Task: estimate the r2SCAN result for an O atom (bonded to 2 Ga and 1 Zn at 1.85 to 1.96 Å) in non-crystalline Ga-Zn oxide of metal composition Ga:Zn = 2:1 (defect-free, melt-quenched sample 4) (remark: such values missed their lab check; a learned potential made the glass).
Answer: NQCC C_Q for ¹⁷O 5.19 MHz and EFG asymmetry parameter η 0.62

Q: What does r2SCAN give for an O atom (bonded to 3 Ga at 1.86 to 1.96 Å) in non-crystalline In-Ga oxide of metal composition In:Ga = 1:1 (defect-free, melt-quenched sample 6) (remark: such values missed their lab check; a learned potential made the glass)?
A: The NQCC C_Q for ¹⁷O is 3.97 MHz and the EFG asymmetry parameter η is 0.71.

Q: What does LAK on r2SCAN geometries give for an O atom (bonded to 4 In; 3.37 Å from the defect) at an O vacancy (charge +2; the missing O was bonded to 1 In, 2 Ga and 1 Zn; nearest metals In at 1.9 Å, Ga at 2.2 Å, Zn at 2.2 Å, Ga at 2.3 Å and Zn at 2.9 Å) in amorphous indium gallium zinc oxide with an atomic ratio of In:Ga:Zn = 2:1:1 (remark: such values missed their lab check; a learned potential made the glass; the sign means little, as η is near 1)?
A: The NQCC C_Q for ¹⁷O is -1.60 MHz.

Task: estimate the LAK on r2SCAN geometries result for an O atom (bonded to 3 Ga; 2.68 Å from the defect) at an O vacancy (charge +2; the missing O was bonded to 3 Ga; nearest metals Ga at 2.1 Å, Ga at 2.2 Å, Ga at 3.0 Å, Ga at 3.1 Å and Ga at 3.3 Å) in a-Ga2O3 (remark: such values missed their lab check; a learned potential made the glass).
Answer: NQCC C_Q for ¹⁷O 6.07 MHz

Q: What does HSE06 on r2SCAN geometries give for an O atom (bonded to 2 In and 2 Zn; 3.76 Å from the defect) at interstitial H (charge -1; as H on metal; nearest metals Zn at 1.6 Å, In at 2.2 Å, Zn at 2.4 Å, Zn at 3.1 Å and In at 3.3 Å) in non-crystalline In-Zn oxide of metal composition In:Zn = 1:2 (remark: such values missed their lab check; a learned potential made the glass; usually not the lowest form at this charge)?
A: The NQCC C_Q for ¹⁷O is 2.32 MHz.

Q: What does r2SCAN give for an O atom (bonded to 2 In and 1 Ga; 3.06 Å from the defect) at interstitial H (charge +1; as a hydroxyl; nearest metals Ga at 2.5 Å, In at 2.7 Å, In at 2.8 Å, Ga at 3.1 Å and In at 3.1 Å) in non-crystalline In-Ga oxide of metal composition In:Ga = 2:1 (remark: such values missed their lab check; a learned potential made the glass; includes a lasting rearrangement of the glass)?
A: The NQCC C_Q for ¹⁷O is 4.59 MHz and the EFG asymmetry parameter η is 0.75.

Q: What does HSE06 on r2SCAN geometries give for an O atom (bonded to 1 Ga and 2 Zn; 3.41 Å from the defect) at interstitial H (charge +1; as a hydroxyl; nearest metals Zn at 2.5 Å, Zn at 2.5 Å, Zn at 2.6 Å, Zn at 2.8 Å and Zn at 2.9 Å) in non-crystalline Ga-Zn oxide of metal composition Ga:Zn = 1:5 (remark: such values missed their lab check; a learned potential made the glass; includes a lasting rearrangement of the glass)?
A: The NQCC C_Q for ¹⁷O is 4.16 MHz.

Task: estimate the HSE06 on r2SCAN geometries result for an O atom (bonded to 3 Ga; 2.81 Å from the defect) at an O vacancy (charge +2; the missing O was bonded to 3 Ga; nearest metals Ga at 1.7 Å, Ga at 2.4 Å, Ga at 2.7 Å, Ga at 2.9 Å and Ga at 3.2 Å) in non-crystalline Ga-Zn oxide of metal composition Ga:Zn = 5:1 (remark: such values missed their lab check; a learned potential made the glass).
Answer: NQCC C_Q for ¹⁷O 5.39 MHz

Task: estimate the HSE06 on r2SCAN geometries result for an O atom (bonded to 1 In and 3 Zn; 3.39 Å from the defect) at an O vacancy with one H 2.3 Å away (charge -1; as H on metal; the missing O was bonded to 1 In and 4 Zn; the metals nearest to the vacant site are Zn at 1.5 Å, Zn at 1.7 Å, Zn at 2.0 Å, Zn at 2.4 Å and In at 2.4 Å) in amorphous In-Zn oxide (In:Zn = 1:5) (remark: such values missed their lab check; a learned potential made the glass; it may ionize in a larger cell; metals trap two of the electrons, and in HSE06 such forms are almost never as stable as charge +1).
Answer: NQCC C_Q for ¹⁷O 2.16 MHz

Q: What does HSE06 on r2SCAN geometries give for an O atom (bonded to 1 In and 2 Ga at 1.85 to 2.18 Å) in non-crystalline In-Ga oxide of metal composition In:Ga = 1:5 (defect-free, melt-quenched sample 6) (remark: such values missed their lab check; a learned potential made the glass)?
A: The NQCC C_Q for ¹⁷O is 5.54 MHz.

Task: estimate the r2SCAN result for an O atom (bonded to 2 In and 2 Ga; 3.42 Å from the defect) at an O vacancy (charge +2; the missing O was bonded to 3 In and 1 Ga; nearest metals In at 2.2 Å, Ga at 2.2 Å, In at 2.3 Å, In at 2.5 Å and In at 3.3 Å) in non-crystalline In-Ga oxide of metal composition In:Ga = 3:1 (remark: such values missed their lab check; a learned potential made the glass; the structure isn't a minimum in HSE06).
Answer: NQCC C_Q for ¹⁷O -1.12 MHz and EFG asymmetry parameter η 0.59

Q: What does LAK on r2SCAN geometries give for an O atom (bonded to 3 Ga; 2.92 Å from the defect) at an O vacancy with one H 3.3 Å away (charge -1; as H on metal; the missing O was bonded to 2 Ga and 1 Zn; the metals nearest to the vacant site are In at 1.5 Å, Ga at 1.8 Å, Zn at 2.1 Å, In at 3.2 Å and Ga at 3.3 Å) in amorphous indium gallium zinc oxide with an atomic ratio of In:Ga:Zn = 1:2:1 (remark: such values missed their lab check; a learned potential made the glass; metals trap two of the electrons, and in HSE06 such forms are almost never as stable as charge +1)?
A: The NQCC C_Q for ¹⁷O is 5.90 MHz.

Q: What does HSE06 on r2SCAN geometries give for an O atom (bonded to 2 In and 1 Ga; to 1 In, 1 Ga and 1 Zn without the defect; 2.71 Å from the defect) at an O vacancy holding one H (charge +1; as H on metal; the missing O was bonded to 3 In; nearest metals In at 2.0 Å, In at 2.1 Å, In at 2.4 Å, Ga at 3.1 Å and Zn at 3.3 Å) in amorphous indium gallium zinc oxide with an atomic ratio of In:Ga:Zn = 2:3:1 (remark: such values missed their lab check; a learned potential made the glass)?
A: The NQCC C_Q for ¹⁷O is 3.85 MHz.

Q: What does LAK on r2SCAN geometries give for an O atom (bonded to 1 In and 2 Ga; to 2 In and 1 Ga without the defect; 1.63 Å from the defect) at an O vacancy with one H 3.4 Å away (charge +1; as H on metal; the missing O was bonded to 1 In and 3 Ga; the metals nearest to the vacant site are Ga at 1.8 Å, Ga at 2.0 Å, Ga at 2.2 Å, In at 2.7 Å and Ga at 3.3 Å) in non-crystalline In-Ga oxide of metal composition In:Ga = 1:2 (remark: such values missed their lab check; a learned potential made the glass)?
A: The NQCC C_Q for ¹⁷O is 3.24 MHz.

Task: estimate the r2SCAN result for an O atom (bonded to 1 In, 1 Ga and 1 Zn; 2.75 Å from the defect) at interstitial H (charge +1; as a hydroxyl; nearest metals Zn at 2.4 Å, Zn at 2.4 Å, Zn at 2.7 Å, In at 2.8 Å and Ga at 2.9 Å) in amorphous InGaZnO4 of low density (5.24 g/cm³) (remark: such values missed their lab check; a learned potential made the glass; includes a lasting rearrangement of the glass).
Answer: NQCC C_Q for ¹⁷O 5.13 MHz and EFG asymmetry parameter η 0.52

Task: estimate the r2SCAN result for an O atom (bonded to 1 In and 2 Ga at 1.85 to 2.17 Å) in amorphous indium gallium zinc oxide with an atomic ratio of In:Ga:Zn = 3:2:1 (defect-free, melt-quenched sample 7) (remark: such values missed their lab check; a learned potential made the glass).
Answer: NQCC C_Q for ¹⁷O 5.37 MHz and EFG asymmetry parameter η 0.20

Task: estimate the r2SCAN result for an O atom (bonded to 1 Ga and 2 Zn at 1.86 to 1.92 Å) in non-crystalline Ga-Zn oxide of metal composition Ga:Zn = 1:1 (defect-free, melt-quenched sample 5) (remark: such values missed their lab check; a learned potential made the glass).
Answer: NQCC C_Q for ¹⁷O 4.73 MHz and EFG asymmetry parameter η 0.69

Task: estimate the HSE06 on r2SCAN geometries result for an O atom (bonded to 4 Zn; 2.96 Å from the defect) at an O vacancy (charge 0; the missing O was bonded to 1 Ga and 3 Zn; nearest metals Zn at 1.6 Å, Zn at 1.7 Å, Ga at 1.8 Å, Zn at 2.3 Å and Zn at 3.5 Å) in non-crystalline Ga-Zn oxide of metal composition Ga:Zn = 1:2 (remark: such values missed their lab check; a learned potential made the glass).
Answer: NQCC C_Q for ¹⁷O -1.62 MHz

Q: What does LAK on r2SCAN geometries give for an O atom (bonded to 3 Zn; 3.55 Å from the defect) at interstitial H (charge -1; as a hydroxyl; nearest metals Ga at 2.3 Å, Zn at 2.3 Å, Zn at 2.6 Å, Zn at 2.7 Å and Zn at 2.8 Å) in amorphous In-Ga-Zn oxide (In:Ga:Zn = 1:3:6) (remark: such values missed their lab check; a learned potential made the glass; metals trap two of the electrons, and in HSE06 such forms are almost never as stable as charge +1; the sign means little, as η is near 1)?
A: The NQCC C_Q for ¹⁷O is -2.80 MHz.

Task: estimate the LAK on r2SCAN geometries result for an O atom (bonded to 2 In, 1 Ga and 1 Zn; 2.86 Å from the defect) at an O vacancy holding one H (charge +1; as H on metal; the missing O was bonded to 3 In and 1 Ga; nearest metals Ga at 1.7 Å, In at 2.4 Å, In at 2.4 Å, In at 2.8 Å and Zn at 3.5 Å) in amorphous indium gallium zinc oxide with an atomic ratio of In:Ga:Zn = 5:1:6 (remark: such values missed their lab check; a learned potential made the glass; the sign means little, as η is near 1).
Answer: NQCC C_Q for ¹⁷O 2.53 MHz

Task: estimate the r2SCAN result for an O atom (bonded to 1 In and 2 Ga at 1.86 to 2.19 Å) in amorphous indium gallium zinc oxide with an atomic ratio of In:Ga:Zn = 1:4:1 (defect-free, melt-quenched sample 7) (remark: such values missed their lab check; a learned potential made the glass).
Answer: NQCC C_Q for ¹⁷O -2.63 MHz and EFG asymmetry parameter η 0.86

Task: estimate the r2SCAN result for an O atom (bonded to 3 In; 3.63 Å from the defect) at an O vacancy (charge 0; the missing O was bonded to 3 In; nearest metals In at 1.8 Å, In at 1.9 Å, In at 2.2 Å, Zn at 3.4 Å and Zn at 3.5 Å) in non-crystalline In-Zn oxide of metal composition In:Zn = 5:1 (remark: such values missed their lab check; a learned potential made the glass; it may ionize in a larger cell; includes a lasting rearrangement of the glass).
Answer: NQCC C_Q for ¹⁷O 3.26 MHz and EFG asymmetry parameter η 0.38

Task: estimate the LAK on r2SCAN geometries result for an O atom (bonded to 3 In; 3.14 Å from the defect) at an O vacancy (charge 0; the missing O was bonded to 4 In; nearest metals In at 1.9 Å, In at 2.1 Å, In at 2.3 Å, In at 2.8 Å and In at 3.9 Å) in a-In2O3 (remark: such values missed their lab check; a learned potential made the glass; the structure isn't a minimum in HSE06; it may ionize in a larger cell).
Answer: NQCC C_Q for ¹⁷O 5.19 MHz

Task: estimate the HSE06 on r2SCAN geometries result for an O atom (bonded to 1 In and 3 Zn; 3.39 Å from the defect) at interstitial H (charge -1; as a hydroxyl; nearest metals Zn at 2.4 Å, Zn at 2.4 Å, Zn at 2.7 Å, Zn at 2.8 Å and Zn at 2.9 Å) in non-crystalline In-Zn oxide of metal composition In:Zn = 1:3 (remark: such values missed their lab check; a learned potential made the glass; it may ionize in a larger cell; metals trap two of the electrons, and in HSE06 such forms are almost never as stable as charge +1; includes a lasting rearrangement of the glass).
Answer: NQCC C_Q for ¹⁷O -2.26 MHz